DFT results

ordered Sn₀.₂₅Si₀.₁₂₅Ge₀.₆₂₅ (Cm, no. 8), +1% biaxial strain in the (001) plane; GFN1-xTB (tight binding) (remark: without LO-TO splitting); top zone-centre optical mode: 338 cm^-1
N₂VY (P6₃/mmc, no. 194); PET-OMat-S (machine-learned potential) (remark: without LO-TO splitting); top zone-centre optical mode: 662 cm^-1
BiCuMg (C2/m, no. 12); PET-OMat-S (machine-learned potential) (remark: without LO-TO splitting); top zone-centre optical mode: 251 cm^-1
Hg₃Mg₃S₄Se₂ (Cm, no. 8); PET-MAD-S 1.6 (machine-learned potential) (remark: without LO-TO splitting); top zone-centre optical mode: 350 cm^-1
BiInO₃ (R3c, no. 161); PBEsol (remark: without LO-TO splitting); top zone-centre optical mode: 587 cm^-1
Cs5AuO2Te (P4/mmm); optB88-vdW (remark: without LO-TO splitting); top zone-centre optical mode: 540 cm^-1
FHg (I4/mmm, no. 139), at 8 GPa; r²SCAN+D3(BJ) (remark: without LO-TO splitting); top zone-centre optical mode: 338 cm^-1
NbPdWZr (Immm, no. 71), +2% uniaxial strain along [010]; r2SCAN (remark: without LO-TO splitting); top zone-centre optical mode: 242 cm^-1
AgAu₂In₂Sn (P-4m2, no. 115), -2.25% biaxial strain in the (001) plane; HSE12s (remark: without LO-TO splitting); top zone-centre optical mode: 149 cm^-1
ordered IrAsTe₀.₂₅Se₀.₇₅ (R3, no. 146); PET-OMAD-S (machine-learned potential) (remark: without LO-TO splitting); top zone-centre optical mode: 267 cm^-1
Ag₂BeGeS₄ (I-42m, no. 121); HSE06 (remark: without LO-TO splitting); top zone-centre optical mode: 557 cm^-1
La₄Na₂OS₁₁Ta₂ (P1, no. 1), at 4.5 GPa; PBEsol (remark: without LO-TO splitting); top zone-centre optical mode: 609 cm^-1
La2Fe2Al2C (C2/m); PBEsol (remark: without LO-TO splitting); top zone-centre optical mode: 844 cm^-1
phi-AgIn2 (I4/mcm), at 2 GPa; BEEF-vdW (remark: without LO-TO splitting); top zone-centre optical mode: 158 cm^-1
Pt₂RhSn (P4/mmm, no. 123), +2.4% uniaxial strain along [110]; HSE06 (remark: without LO-TO splitting); top zone-centre optical mode: 208 cm^-1
TiGeO4 (Pmn21); PBEsol (remark: without LO-TO splitting); top zone-centre optical mode: 805 cm^-1
A15 PtV₃ (Pm-3n, no. 223), -0.75% uniaxial strain along [110]; MEAM (force field) (remark: without LO-TO splitting); top zone-centre optical mode: 270 cm^-1
BiGeInS (P3m1, no. 156); rev-vdW-DF2 (remark: without LO-TO splitting); top zone-centre optical mode: 238 cm^-1
Zr2TiNb6 (Fmmm), at 6 GPa; PBEsol (remark: without LO-TO splitting); top zone-centre optical mode: 199 cm^-1
B2 AlRh; vdW-DF-cx (remark: without LO-TO splitting); top zone-centre optical mode: 285 cm^-1
Lu₄O (Pm-3m, no. 221); PBEsol (remark: without LO-TO splitting); top zone-centre optical mode: 295 cm^-1
RaSeSrTe (R3m, no. 160), on the lattice of BaSrSeTe; PBEsol (remark: without LO-TO splitting); top zone-centre optical mode: 142 cm^-1
Ca₂SrTe₃ (P-3m1, no. 164); PBEsol (remark: without LO-TO splitting); top zone-centre optical mode: 216 cm^-1
Li₃S₃Sc₂Te₃Y (P31m, no. 157), -0.8% biaxial strain in the (10-10) plane; r2SCAN (remark: without LO-TO splitting); top zone-centre optical mode: 400 cm^-1